Calculated properties

Within r2SCAN meta-GGA, interstitial Si near the interface of SiO2 on Si(001) (model 3) (0.2 Å into the amorphous SiO2 from interface 1, bonded to 2 O + 2 Si at charge +2, bonded to 1 O + 2 Si at charge 0) (remark: one site in one model; shallow levels aren't counted) is found to have a stable charge q for E_V ≤ E_F ≤ E_C of Si of 0.00 e.